Simulation summary

CrN2 in P-6m2, (11-20) surface, 5.4 Å film / r2SCAN+rVV10 (remark: doubtful) / total magnetic moment per atom 0.33 μ_B/atom
HfMoO4 in Cmmm / PBEsol+SOC / total magnetic moment per atom 0.33 μ_B/atom